Computed values

[r2SCAN with semicore states] amorphous-phase InGaZnO4, O atom (bonded to 1 In and 3 Zn at 1.94 to 2.20 Å), pristine structure from quench run 5 (remark: such values missed their lab check; a learned potential made the glass): ¹⁷O quadrupole coupling constant (C_Q) = 3.45 MHz